DFT results

self-consistent phonons (a learned potential corrected by r2SCAN+rVV10, on DFT's structure as the potential relaxed it when warm) run on Ag2Mg5Cd3I18 (C2) finished: anharmonicity σ, without zero-point motion, at 300 K by SCPH in a potential corrected to r2SCAN = 0.36, static frequency of the softest mode that doubles the cell at 300 K by SCPH in a potential corrected to r2SCAN = -10 cm⁻¹, static frequency of the lowest optical mode at Γ at 300 K by SCPH in a potential corrected to r2SCAN = -11 cm⁻¹, static frequency of the lowest optical mode at Γ, if it's polar, at 300 K by SCPH in a potential corrected to r2SCAN = -11 cm⁻¹, lowest static frequency in the superlattice at 300 K by SCPH in a potential corrected to r2SCAN = -11 cm⁻¹, volume at 300 K by SCPH in a potential corrected to r2SCAN = 35.44 Å³ per atom